We ran PET-OMAD-S+D3(BJ) (machine-learned potential) on a neutral vacant Cd site in Mg₄CdZnSe₆ [P2/m] (48-atom simulation cell, with respect to the elemental phases) and found that its E_form is 2.08 eV.
We ran HSE06 hybrid DFT on a neutral O vacancy (next to 1 In and 1 Sb) in Ba3InSb2O9 [P-3m1] (45-atom cell, from the pure elements) (remark: doubtful: it includes the strain energy of another functional's geometry) and found that its E_form is 3.12 eV.
We ran HLE16 on a 2D sheet of Ga₂TeSe [P6₃mc] (1-layer slab) (remark: doubtful) and found that its electron affinity χ is 5.23 eV.
When SrY₂Ni₄Ga₂(001) surface [C2/m] (7.8 Å thick) is calculated with DFT-LDA (remark: doubtful: it includes the strain energy of another functional's geometry), the specific surface energy is 1.63 J/m2.
When a neutral vacant Al site (next to 4 P) in In₂Al₂P₃As [Cm] (32-atom simulation cell, with respect to the elemental phases) is calculated with r2SCAN meta-GGA, the E_form is 5.29 eV.
When Zr₂TiSnO₈ [C222] is calculated with r2SCAN meta-GGA, the formation energy referenced to the I-4m2 phases of ZrTiO₄ and ZrSnO₄ is 0.761 meV/atom.
We ran r²SCAN+D3(BJ) on a neutral native S interstitial in NbWMoS₆ [P3m1] (simulation box of 36 atoms) (remark: doubtful: the cell, or its vacuum, may be too small for this result) and found that its electronic density of states near the Fermi level (within about 0.4 eV) is 0.285 states/eV per atom.
When a thin film exposing the (010) face of WPt₂ (roughly 8 Å in thickness, outermost Pt sites occupied by Au) is calculated with DFT (PBEsol), the E_vac − E_F is 5.22 eV.
We ran r2SCAN meta-GGA on Mn₇CrCo [Fmm2] and found that its ΔH_f is 0.50 eV per atom.
When NbV₂C₂ [R-3m] is calculated with r2SCAN meta-GGA, the single-crystal elastic constant C33 is 435.9 GPa, the single-crystal elastic constant C44 is 99.30 GPa, the Poisson's ratio from the Hill-averaged bulk and shear moduli is 0.264, the longitudinal wave speed c_L in a polycrystal is 8.075 km/s, the isotropic aggregate V_S is 4.573 km/s and the Debye temperature from elastic wave velocities is 678.2 K.
We ran HSE12 on a La substitutional on Y in Y₂ScAlN₄ [C2/m] (1/8 substitution) (remark: doubtful: the cells may differ in a second way, such as a distortion that only some of them made, so their differences needn't come from the stated change) and found that its theoretical largest eigenvalue gap in the neighborhood of the Fermi level is 1.910 eV and its theoretical electronic gap between occupied and empty levels is 1.910 eV.
When Hf₂Mn₃Ge(10-10) surface [P6₃/mmc] (8.5 Å thick) is calculated with HISS, the theoretical bandgap energy is 0.00 eV.
When GST-124 [R3m] is calculated with HSE06 hybrid DFT, the theoretical largest eigenvalue gap in the neighborhood of the Fermi level is 0.428 eV and the theoretical electronic gap between occupied and empty levels is 0.428 eV.
When a Co substitutional on Ni (next to 4 Mn, 4 Ni and 4 Pt) in Mn₂FePt₃Ni₆ [P4/mmm] (1/24 substitution) is calculated with r2SCAN meta-GGA, the electronic density of states near the Fermi level (within about 0.4 eV) is 0.546 states/eV per atom, the spin polarization P close to the Fermi level is -34.23 %, the net spin magnetisation per cell is 63.24 μ_B and the maximum local spin moment is 3.727 μ_B.
We ran HSE06 hybrid DFT on Ta₅W₃(110) surface [P4/mmm] (11.4 Å thick) and found that its theoretical bandgap energy is 0.00 eV.
We ran HSE12s on CaPtSn(10-10) surface [P-62m] (6.4 Å thick) and found that its electronic density of states near the Fermi level (within about 0.2 eV) is 0.365 states/eV per atom.
We ran r2SCAN meta-GGA on a neutral vacant In site in Sc₂In₂GaN₅ [R-3m] (simulation box of 30 atoms) and found that its average outward displacement of the defect's nearest neighbors is 0.145 Å and its maximum atomic displacement in the host lattice is 0.176 Å.
We ran HSE12 on WPd₄Au(110) surface [Pmmm] (9.1 Å thick) and found that its theoretical bandgap energy is 0.00 eV.
We ran DFT (PBEsol) on a Se substitutional on Te (site 2 of 3) in a sheet of Mo₂STe₃ (1/18 substitution) and found that its theoretical largest eigenvalue gap in the neighborhood of the Fermi level is 1.128 eV and its theoretical electronic gap between occupied and empty levels is 1.128 eV.
We ran HSE06 hybrid DFT on MgPtSn [F-43m] and found that its electronic density of states near the Fermi level (within about 0.4 eV) is 0.373 states/eV per atom.
We ran AM05 on AuCrTe2 [R-3m] and found that its electronic density of states near the Fermi level (within about 0.2 eV) is 0.168 states/eV per atom, its average Fermi velocity is 3.397 10⁵ m/s, its spin polarization P close to the Fermi level is 78.11 % and its maximum local spin moment is 3.088 μ_B.
When Hf3PtSe8 [C2/m] is calculated with evGW@r²SCAN (remark: doubtful: the step to a band edge, which was taken from another method's bands, may not hold here), the theoretical largest eigenvalue gap in the neighborhood of the Fermi level is 0.829 eV and the theoretical electronic gap between occupied and empty levels is 0.829 eV.
When Sc₄Mo₄Cr₁₅Co [R3m] is calculated with r2SCAN meta-GGA, the electronic density of states near the Fermi level (within about 0.4 eV) is 0.863 states/eV per atom.
When a F substitutional on N in Ba₂RuZnN [P4/mmm] (1/6 substitution) is calculated with r2SCAN meta-GGA, the electronic density of states near the Fermi level (within about 0.4 eV) is 0.523 states/eV per atom.
We ran DFT (PBEsol) on Mg₈Pt₂Bi₃ [Cmmm] (remark: without LO-TO splitting) and found that its highest optical phonon frequency at Γ is 292 cm⁻¹.
When the (100) surface of In4AlP4As [I-4m2] (4.1 Å film) is calculated with HSE06 hybrid DFT, the theoretical smallest direct gap is 2.318 eV.
When Ca₁₀N₄Se₃S [P1] is calculated with vdW-DF2 (remark: doubtful: it includes the strain energy of another functional's geometry), the ΔH_f is -1.65 eV per atom.
We ran DFT (PBEsol) on VCr₂(001) surface [I4/mmm] (8.6 Å thick) and found that its E_vac − E_F is 3.77 eV.
When a Ru substitutional on Ta in beta-trilithium tantalate (1/4 substitution) is calculated with DFT (PBEsol), the net spin magnetisation per cell is 3 μ_B.
When Au₁₂Ge(001) surface [Im-3] (11.5 Å thick) is calculated with DFT (PBEsol), the E_vac − E_F is 5.10 eV.
When the (100) surface of Co3NiCu3 [I4mm] (6.2 Å film) is calculated with DFT (PBEsol), the net magnetization is 0.81 μ_B/atom.
When YLuNi₂In₄ [Amm2] is calculated with MACE-MPA-0 (machine-learned potential), the volume is 20.5 A^3/atom.